| Compound | Space group | System | Functional | Remark | Result |
|---|---|---|---|---|---|
| ScSnSe₃ | Cmc2₁, orthorhombic | conduction-band electrons | r²SCAN with spin–orbit coupling | The undoped crystal's own electrons and holes change the coefficient by 10 μV/K or more up to 10²⁰ per cm³ at 300 K, up to 10²¹ at 600 K and up to 10²¹ at 900 K, and the second set's often at heavier doping and lower temperature too. Those values, of which some even have their sign reversed, hang on the overlap, and on giving electrons and holes the same relaxation time. r2SCAN can close a real gap. HSE06 gives these bands no gap | thermoelectric power at 900 K and a carrier density of 1e+18 cm⁻³ 1 uV/K; thermoelectric power at 900 K and a carrier density of 1e+19 cm⁻³ 1 uV/K; thermoelectric power at 900 K and a carrier density of 1e+20 cm⁻³ 1 uV/K; thermoelectric power at 900 K and a carrier density of 1e+21 cm⁻³ 4 uV/K |
| LuBiO₄ | P2/c, monoclinic | conduction-band electrons | HSE06 with spin–orbit coupling | - | thermoelectric power at 900 K and a carrier density of 1e+18 cm⁻³ -510 uV/K; thermoelectric power at 900 K and a carrier density of 1e+19 cm⁻³ -314 uV/K; thermoelectric power at 900 K and a carrier density of 1e+20 cm⁻³ -139 uV/K |
| LiCdBO₃ | P1̄, triclinic | positive charge carriers (holes) | r²SCAN with spin–orbit coupling | - | thermoelectric power at 900 K and a carrier density of 1e+18 cm⁻³ 847 uV/K; thermoelectric power at 900 K and a carrier density of 1e+19 cm⁻³ 648 uV/K; thermoelectric power at 900 K and a carrier density of 1e+20 cm⁻³ 450 uV/K; thermoelectric power at 900 K and a carrier density of 1e+21 cm⁻³ 250 uV/K |
| takedaite (Ca₃(BO₃)₂) | - | positive charge carriers (holes) | HSE06 with spin–orbit coupling | - | thermoelectric power at 900 K and a carrier density of 1e+18 cm⁻³ 780 uV/K; thermoelectric power at 900 K and a carrier density of 1e+19 cm⁻³ 581 uV/K; thermoelectric power at 900 K and a carrier density of 1e+20 cm⁻³ 383 uV/K; thermoelectric power at 900 K and a carrier density of 1e+21 cm⁻³ 189 uV/K |
| Ag2In2Te3S | C2 | holes | HSE06 with spin–orbit coupling | - | thermoelectric power at 900 K and a carrier density of 1e+18 cm⁻³ 611 uV/K; thermoelectric power at 900 K and a carrier density of 1e+19 cm⁻³ 439 uV/K; thermoelectric power at 900 K and a carrier density of 1e+20 cm⁻³ 253 uV/K; thermoelectric power at 900 K and a carrier density of 1e+21 cm⁻³ 106 uV/K |
| MgSn₂F₆ | P2₁/c, monoclinic | conduction-band electrons | HSE06 with spin–orbit coupling | - | thermoelectric power at 900 K and a carrier density of 1e+18 cm⁻³ -715 uV/K; thermoelectric power at 900 K and a carrier density of 1e+19 cm⁻³ -517 uV/K; thermoelectric power at 900 K and a carrier density of 1e+20 cm⁻³ -321 uV/K; thermoelectric power at 900 K and a carrier density of 1e+21 cm⁻³ -139 uV/K |
| Ag₂SeO₄ | Fddd, orthorhombic | positive charge carriers (holes) | r²SCAN with spin–orbit coupling | The undoped crystal's own electrons and holes change the coefficient by 10 μV/K or more up to 10¹⁸ per cm³ at 600 K and up to 10¹⁹ at 900 K, and the second set's often at heavier doping and lower temperature too. Those values, of which some even have their sign reversed, hang on the gap, and on giving electrons and holes the same relaxation time. r2SCAN usually makes a gap too narrow. HSE06 gives these bands a gap of 2.16 eV | thermoelectric power at 900 K and a carrier density of 1e+18 cm⁻³ -383 uV/K; thermoelectric power at 900 K and a carrier density of 1e+19 cm⁻³ 406 uV/K; thermoelectric power at 900 K and a carrier density of 1e+20 cm⁻³ 452 uV/K; thermoelectric power at 900 K and a carrier density of 1e+21 cm⁻³ 257 uV/K |
| AgHgVO₄ | C2, monoclinic | conduction-band electrons | r²SCAN with spin–orbit coupling | - | thermoelectric power at 900 K and a carrier density of 1e+18 cm⁻³ -712 uV/K; thermoelectric power at 900 K and a carrier density of 1e+19 cm⁻³ -514 uV/K; thermoelectric power at 900 K and a carrier density of 1e+20 cm⁻³ -319 uV/K; thermoelectric power at 900 K and a carrier density of 1e+21 cm⁻³ -142 uV/K |
| CdAl₄P₄Se | R3m, rhombohedral | conduction-band electrons | HSE06 with spin–orbit coupling | - | thermoelectric power at 900 K and a carrier density of 1e+18 cm⁻³ -614 uV/K; thermoelectric power at 900 K and a carrier density of 1e+19 cm⁻³ -416 uV/K; thermoelectric power at 900 K and a carrier density of 1e+20 cm⁻³ -224 uV/K; thermoelectric power at 900 K and a carrier density of 1e+21 cm⁻³ -70 uV/K |
| Ba₂CaB₆O₁₂ | R3̄c, rhombohedral | positive charge carriers (holes) | r²SCAN with spin–orbit coupling | - | thermoelectric power at 900 K and a carrier density of 1e+18 cm⁻³ 786 uV/K; thermoelectric power at 900 K and a carrier density of 1e+19 cm⁻³ 588 uV/K; thermoelectric power at 900 K and a carrier density of 1e+20 cm⁻³ 389 uV/K; thermoelectric power at 900 K and a carrier density of 1e+21 cm⁻³ 187 uV/K |
| Cu2CdSnSe2S2 | Fmm2 | holes | r²SCAN with spin–orbit coupling | The undoped crystal's own electrons and holes change the coefficient by 10 μV/K or more up to 10¹⁸ per cm³ at 300 K, up to 10¹⁹ at 600 K and up to 10²⁰ at 900 K, and the second set's often at heavier doping and lower temperature too. Those values, of which some even have their sign reversed, hang on the gap, and on giving electrons and holes the same relaxation time. r2SCAN usually makes a gap too narrow. HSE06 gives these bands a gap of 0.82 eV | thermoelectric power at 900 K and a carrier density of 1e+18 cm⁻³ -76 uV/K; thermoelectric power at 900 K and a carrier density of 1e+19 cm⁻³ -17 uV/K; thermoelectric power at 900 K and a carrier density of 1e+20 cm⁻³ 286 uV/K; thermoelectric power at 900 K and a carrier density of 1e+21 cm⁻³ 171 uV/K |
| cubic ScH₃ | - | positive charge carriers (holes) | HSE06 with spin–orbit coupling | - | thermoelectric power at 900 K and a carrier density of 1e+18 cm⁻³ -17 uV/K; thermoelectric power at 900 K and a carrier density of 1e+19 cm⁻³ -17 uV/K; thermoelectric power at 900 K and a carrier density of 1e+20 cm⁻³ -16 uV/K; thermoelectric power at 900 K and a carrier density of 1e+21 cm⁻³ -4 uV/K |
| Na₂P₂S₆ | P2₁/m, monoclinic | conduction-band electrons | r²SCAN with spin–orbit coupling | - | thermoelectric power at 900 K and a carrier density of 1e+18 cm⁻³ -746 uV/K; thermoelectric power at 900 K and a carrier density of 1e+19 cm⁻³ -548 uV/K; thermoelectric power at 900 K and a carrier density of 1e+20 cm⁻³ -349 uV/K; thermoelectric power at 900 K and a carrier density of 1e+21 cm⁻³ -151 uV/K |
| Cs₃OCl | Pnma, orthorhombic | conduction-band electrons | r²SCAN with spin–orbit coupling | - | thermoelectric power at 900 K and a carrier density of 1e+18 cm⁻³ -532 uV/K; thermoelectric power at 900 K and a carrier density of 1e+19 cm⁻³ -336 uV/K; thermoelectric power at 900 K and a carrier density of 1e+20 cm⁻³ -165 uV/K; thermoelectric power at 900 K and a carrier density of 1e+21 cm⁻³ -74 uV/K |
| BaTeO₄ | P2₁/c, monoclinic | positive charge carriers (holes) | r²SCAN with spin–orbit coupling | - | thermoelectric power at 900 K and a carrier density of 1e+18 cm⁻³ 812 uV/K; thermoelectric power at 900 K and a carrier density of 1e+19 cm⁻³ 614 uV/K; thermoelectric power at 900 K and a carrier density of 1e+20 cm⁻³ 416 uV/K; thermoelectric power at 900 K and a carrier density of 1e+21 cm⁻³ 221 uV/K |
| diamond-cubic Ge | Fd3̄m, cubic | positive charge carriers (holes) | r²SCAN with spin–orbit coupling | The undoped crystal's own electrons and holes change the coefficient by 10 μV/K or more up to 10¹⁹ per cm³ at 600 K and up to 10¹⁹ at 900 K, and the second set's often at heavier doping and lower temperature too. Those values, of which some even have their sign reversed, hang on the gap, and on giving electrons and holes the same relaxation time. r2SCAN usually makes a gap too narrow. HSE06 gives these bands a gap of 0.69 eV | thermoelectric power at 900 K and a carrier density of 1e+18 cm⁻³ -131 uV/K; thermoelectric power at 900 K and a carrier density of 1e+19 cm⁻³ 102 uV/K; thermoelectric power at 900 K and a carrier density of 1e+20 cm⁻³ 201 uV/K; thermoelectric power at 900 K and a carrier density of 1e+21 cm⁻³ 78 uV/K |
| CuIn₂PS₂ | I4̄m2, tetragonal | positive charge carriers (holes) | HSE06 with spin–orbit coupling | - | thermoelectric power at 900 K and a carrier density of 1e+18 cm⁻³ 664 uV/K; thermoelectric power at 900 K and a carrier density of 1e+19 cm⁻³ 526 uV/K; thermoelectric power at 900 K and a carrier density of 1e+20 cm⁻³ 332 uV/K; thermoelectric power at 900 K and a carrier density of 1e+21 cm⁻³ 154 uV/K |
| Ba2MgGa2P4 | C2/m | electrons | r²SCAN with spin–orbit coupling | The undoped crystal's own electrons and holes change the coefficient by 10 μV/K or more up to 10¹⁸ per cm³ at 600 K and up to 10¹⁹ at 900 K, and the second set's often at heavier doping and lower temperature too. Those values hang on the gap, and on giving electrons and holes the same relaxation time. r2SCAN usually makes a gap too narrow. HSE06 gives these bands a gap of 0.91 eV | thermoelectric power at 900 K and a carrier density of 1e+18 cm⁻³ -89 uV/K; thermoelectric power at 900 K and a carrier density of 1e+19 cm⁻³ -226 uV/K; thermoelectric power at 900 K and a carrier density of 1e+20 cm⁻³ -260 uV/K; thermoelectric power at 900 K and a carrier density of 1e+21 cm⁻³ -69 uV/K |
| LaRhO₃ | Pnma, orthorhombic | positive charge carriers (holes) | r²SCAN with spin–orbit coupling | The undoped crystal's own electrons and holes change the coefficient by 10 μV/K or more up to 10¹⁸ per cm³ at 600 K and up to 10¹⁹ at 900 K, and the second set's often at heavier doping and lower temperature too. Those values, of which some even have their sign reversed, hang on the gap, and on giving electrons and holes the same relaxation time. r2SCAN usually makes a gap too narrow. HSE06 gives these bands a gap of 2.12 eV | thermoelectric power at 900 K and a carrier density of 1e+18 cm⁻³ -187 uV/K; thermoelectric power at 900 K and a carrier density of 1e+19 cm⁻³ 224 uV/K; thermoelectric power at 900 K and a carrier density of 1e+20 cm⁻³ 396 uV/K; thermoelectric power at 900 K and a carrier density of 1e+21 cm⁻³ 218 uV/K |
| PbBrCl | Pnma, orthorhombic | positive charge carriers (holes) | r²SCAN with spin–orbit coupling | - | thermoelectric power at 900 K and a carrier density of 1e+18 cm⁻³ 798 uV/K; thermoelectric power at 900 K and a carrier density of 1e+19 cm⁻³ 600 uV/K; thermoelectric power at 900 K and a carrier density of 1e+20 cm⁻³ 402 uV/K; thermoelectric power at 900 K and a carrier density of 1e+21 cm⁻³ 206 uV/K |
| ordered Cd₀.₅Zn₀.₅Te₀.₅Se₀.₅ | R3m, rhombohedral | positive charge carriers (holes) | r²SCAN with spin–orbit coupling | - | thermoelectric power at 900 K and a carrier density of 1e+18 cm⁻³ 590 uV/K; thermoelectric power at 900 K and a carrier density of 1e+19 cm⁻³ 402 uV/K; thermoelectric power at 900 K and a carrier density of 1e+20 cm⁻³ 224 uV/K; thermoelectric power at 900 K and a carrier density of 1e+21 cm⁻³ 89 uV/K |
| AsSeS | P2₁, monoclinic | positive charge carriers (holes) | HSE06 with spin–orbit coupling | - | thermoelectric power at 900 K and a carrier density of 1e+18 cm⁻³ 703 uV/K; thermoelectric power at 900 K and a carrier density of 1e+19 cm⁻³ 505 uV/K; thermoelectric power at 900 K and a carrier density of 1e+20 cm⁻³ 310 uV/K; thermoelectric power at 900 K and a carrier density of 1e+21 cm⁻³ 129 uV/K |
| Ba₅Bi₂O₂ | C2/m, monoclinic | positive charge carriers (holes) | HSE06 with spin–orbit coupling | - | thermoelectric power at 900 K and a carrier density of 1e+18 cm⁻³ 539 uV/K; thermoelectric power at 900 K and a carrier density of 1e+19 cm⁻³ 523 uV/K; thermoelectric power at 900 K and a carrier density of 1e+20 cm⁻³ 327 uV/K; thermoelectric power at 900 K and a carrier density of 1e+21 cm⁻³ 128 uV/K |
| Sr₂GaNbO₆ | I4/m, tetragonal | positive charge carriers (holes) | r²SCAN with spin–orbit coupling | - | thermoelectric power at 900 K and a carrier density of 1e+18 cm⁻³ 842 uV/K; thermoelectric power at 900 K and a carrier density of 1e+19 cm⁻³ 644 uV/K; thermoelectric power at 900 K and a carrier density of 1e+20 cm⁻³ 446 uV/K; thermoelectric power at 900 K and a carrier density of 1e+21 cm⁻³ 249 uV/K |
| RbSb2(PO4)(SO4)2 | P-1 | electrons | r²SCAN with spin–orbit coupling | - | thermoelectric power at 900 K and a carrier density of 1e+18 cm⁻³ -716 uV/K; thermoelectric power at 900 K and a carrier density of 1e+19 cm⁻³ -518 uV/K; thermoelectric power at 900 K and a carrier density of 1e+20 cm⁻³ -320 uV/K; thermoelectric power at 900 K and a carrier density of 1e+21 cm⁻³ -128 uV/K |
| stannite-type CuZn₂InSe₄ | - | conduction-band electrons | r²SCAN with spin–orbit coupling | The undoped crystal's own electrons and holes change the coefficient by 10 μV/K or more up to 10¹⁸ per cm³ at 900 K, and the second set's often at heavier doping and lower temperature too. Those values hang on the gap, and on giving electrons and holes the same relaxation time. r2SCAN usually makes a gap too narrow. HSE06 gives these bands a gap of 1.37 eV | thermoelectric power at 900 K and a carrier density of 1e+18 cm⁻³ -304 uV/K; thermoelectric power at 900 K and a carrier density of 1e+19 cm⁻³ -168 uV/K |
| BaAs₂ | Pc, monoclinic | conduction-band electrons | r²SCAN with spin–orbit coupling | The undoped crystal's own electrons and holes change the coefficient by 10 μV/K or more up to 10¹⁸ per cm³ at 600 K and up to 10¹⁹ at 900 K, and the second set's often at heavier doping and lower temperature too. Those values hang on the gap, and on giving electrons and holes the same relaxation time. r2SCAN usually makes a gap too narrow. HSE06 gives these bands a gap of 0.82 eV | thermoelectric power at 900 K and a carrier density of 1e+18 cm⁻³ -150 uV/K; thermoelectric power at 900 K and a carrier density of 1e+19 cm⁻³ -242 uV/K; thermoelectric power at 900 K and a carrier density of 1e+20 cm⁻³ -240 uV/K; thermoelectric power at 900 K and a carrier density of 1e+21 cm⁻³ -107 uV/K |
| Ba2SrWO6 | C2/m | electrons | HSE06 with spin–orbit coupling | - | thermoelectric power at 900 K and a carrier density of 1e+18 cm⁻³ -717 uV/K; thermoelectric power at 900 K and a carrier density of 1e+19 cm⁻³ -519 uV/K; thermoelectric power at 900 K and a carrier density of 1e+20 cm⁻³ -324 uV/K; thermoelectric power at 900 K and a carrier density of 1e+21 cm⁻³ -146 uV/K |
| C₆H₆KNaO₇ | P1̄, triclinic | positive charge carriers (holes) | HSE06 with spin–orbit coupling | - | thermoelectric power at 900 K and a carrier density of 1e+18 cm⁻³ 786 uV/K; thermoelectric power at 900 K and a carrier density of 1e+19 cm⁻³ 588 uV/K; thermoelectric power at 900 K and a carrier density of 1e+20 cm⁻³ 389 uV/K; thermoelectric power at 900 K and a carrier density of 1e+21 cm⁻³ 187 uV/K |
| Y3InO6 | R-3 | holes | HSE06 with spin–orbit coupling | - | thermoelectric power at 900 K and a carrier density of 1e+18 cm⁻³ 830 uV/K; thermoelectric power at 900 K and a carrier density of 1e+19 cm⁻³ 631 uV/K; thermoelectric power at 900 K and a carrier density of 1e+20 cm⁻³ 433 uV/K; thermoelectric power at 900 K and a carrier density of 1e+21 cm⁻³ 235 uV/K |
| dolomite (CaMg(CO₃)₂) | - | conduction-band electrons | r²SCAN with spin–orbit coupling | - | thermoelectric power at 900 K and a carrier density of 1e+18 cm⁻³ -762 uV/K; thermoelectric power at 900 K and a carrier density of 1e+19 cm⁻³ -563 uV/K; thermoelectric power at 900 K and a carrier density of 1e+20 cm⁻³ -367 uV/K; thermoelectric power at 900 K and a carrier density of 1e+21 cm⁻³ -183 uV/K |
| BaAu2Te2 | I41/amd | holes | r²SCAN with spin–orbit coupling | - | thermoelectric power at 900 K and a carrier density of 1e+18 cm⁻³ 644 uV/K; thermoelectric power at 900 K and a carrier density of 1e+19 cm⁻³ 452 uV/K; thermoelectric power at 900 K and a carrier density of 1e+20 cm⁻³ 260 uV/K; thermoelectric power at 900 K and a carrier density of 1e+21 cm⁻³ 96 uV/K |